r2SCAN meta-GGA gives a dilute Ru solute in YHf2N3 (P-3m1) a dilute heat of solution of Ru of 2.96 eV, a solution enthalpy ΔH_sol of Ru at the solid solubility limit of 3.08 eV and a Ru solute misfit volume ΔV of -3.1 Å3.
r2SCAN meta-GGA predicts that Cu2BeSiSe4 (I-4, no. 82) has a compression modulus of 76 GPa.